First-principles data

Calculations on Mo3S12W (Cm, no. 8) with HSE06 hybrid DFT yield a calculated electronic band gap of 1.17 eV.
With r2SCAN meta-GGA, we obtain for CsRb3Rh2Sb4 (Amm2, no. 38) an atomic volume of 36.0 A^3/atom.
Calculations on CrNi9Sc2 (P4/mmm, no. 123) (+1.5% [001] uniaxial strain) with PET-OMat-S (machine-learned potential) yield an atomic volume of 12.1 A^3/atom.
Calculations on As2CoLa (P4/nmm, no. 129) with HSE06 hybrid DFT yield a calculated electronic band gap of 0.00 eV.
Calculations on D019 GaMn3 (at 4 GPa) with DFT (PBEsol) (remark: not the ground state) yield a D(E) averaged from about 0.2 eV below to about 0.2 eV above EF of 1.478 states/eV per atom, a spin polarization near EF of 59.37 % and a highest spin moment of any atom of 0.975 μB. As measured, GaMn3 (D0_19, P63/mmc) at ambient pressure has an ordered moment of 2.4 μB (for Mn).
Calculations on Co3Ge2Ni3Si4 (Pm, no. 6) with r2SCAN meta-GGA yield an atomic volume of 11.7 A^3/atom.
Calculations on In6O12W (R-3, no. 148) (+1.6% (10-10) biaxial strain) with DFT (PBEsol) yield an effective mass of electrons of 0.23 m₀.
Calculations on Ti4W5 (I4/mmm, no. 139) (+1.2% [100] uniaxial strain) with r2SCAN meta-GGA yield a c-axis lattice parameter of 3.152 Å, a crystallographic density Dx of 12.65 g cm⁻³, an average nearest-neighbor distance ⟨dNN⟩ of 2.712 Å, a shortest W–neighbor distance in the first coordination shell of 2.701 Å, a d_max from W to its first coordination shell of 3.152 Å and a mean strain normal to the load axis of -0.385 %.
With r2SCAN+D3(BJ), we obtain for C6H8B2O4 (P-1) (+2.4% biaxial strain in the (010) plane, other dimensions held) (remark: doubtful) a hole eff. mass (directional harmonic avg.) of 1.659 m₀.
With TM, we obtain for Tl2CdTiS4 (I-42m) a hole eff. mass (directional harmonic avg.) of 0.713 m₀.
With r2SCAN meta-GGA, we obtain for PbS4Se2Zn5 (P3m1, no. 156) a crystallographic density Dx of 5.046 g cm⁻³, an average nearest-neighbor distance ⟨dNN⟩ of 2.408 Å, a unit-cell edge length a of 3.895 Å, a c-axis lattice parameter of 20.54 Å and an average nearest-neighbor distance at the 4-coordinate Zn site of 2.375 Å.
Calculations on AlMn (Pm-3m, no. 221) (+1% (110) biaxial strain) with DFT-LDA yield a D(E) averaged from about 0.2 eV below to about 0.2 eV above EF of 1.213 states/eV per atom, a mean Fermi speed of 2.291 10⁵ m/s, a spin polarization near EF of -74.13 % and a highest spin moment of any atom of 1.898 μB. Experimentally, unstrained AlMn (τ, P4/mmm) has an ordered moment of 1.94 μB (for Mn).
Calculations on C2N4Ti3Zr3 (Pmm2, no. 25) (+2.4% [010] uniaxial strain) with HSE06 hybrid DFT yield a calculated electronic band gap of 0.00 eV.
Calculations on Ag2Br6W (R-3, no. 148) (+0.75% (0001) biaxial strain) with rev-vdW-DF2 yield a calculated electronic band gap of 0.00 eV.
With PBEsol+SOC, we obtain for Co3Cu5 (P4/mmm, no. 123) a D(E) averaged from about 0.2 eV below to about 0.2 eV above EF of 0.906 states/eV per atom, a highest spin moment of any atom of 1.603 μB and a maximum absolute local orbital moment of 0.094 μB.
Calculations on Ru4Sc3V (R-3m, no. 166) (-0.75% (0001) biaxial strain) with DFT (PBEsol) yield an atomic volume of 15.0 A^3/atom.